| formula | theory | remark | energy of the substitutional O above the most stable state of O there [eV] | energy of the interstitial O above the most stable state of O there [eV] |
|---|---|---|---|---|
| O diffusion along the (10-11)[1-210] symmetric tilt grain boundary in hcp Ru | RPBE | the same calculation in r2SCAN missed its lab check | 0.32 | 0.00 |